{"formula": "AsMg2P3Si2", "sg": "C2", "xc": "mTASK", "average electron effective mass [m_0]": 0.34}
{"formula": "Cd2Cs2S4Sr", "sg": "C2/m", "xc": "r2SCAN", "average electron effective mass [m_0]": 0.31}
{"formula": "BaO3Pd", "sg": "P63mc", "xc": "PBEsol", "average electron effective mass [m_0]": 1.50}
{"formula": "Cl6IrLiTl2", "sg": "I4/m", "xc": "optB88-vdW", "average electron effective mass [m_0]": 0.80}
{"formula": "SrZnAsH", "sg": "P3m1", "xc": "r2SCAN", "remark": "doubtful: two programs disagree under PBEsol", "average electron effective mass [m_0]": 0.16}
{"formula": "Br4Cl2Na2Te", "sg": "I4/m", "xc": "PBEsol", "average electron effective mass [m_0]": 0.96}
{"formula": "Bi2S3Sn2Te2", "sg": "Cm", "xc": "HISS", "remark": "doubtful", "average electron effective mass [m_0]": 0.22}
{"formula": "As2In4NP", "sg": "I-4", "xc": "TASK", "average electron effective mass [m_0]": 0.04}
{"formula": "Cs4Cu4Se3Te", "sg": "Cm", "xc": "PBEsol", "average electron effective mass [m_0]": 0.33}
{"formula": "GeO3Sn", "sg": "R3", "xc": "rVV10", "average electron effective mass [m_0]": 1.11}
{"formula": "Br6Li2RbSb", "sg": "R-3", "xc": "MS2", "average electron effective mass [m_0]": 0.93}
{"formula": "CaSiF6 (calcium silicofluoride)", "sg": "R-3", "xc": "PBEsol", "average electron effective mass [m_0]": 0.61}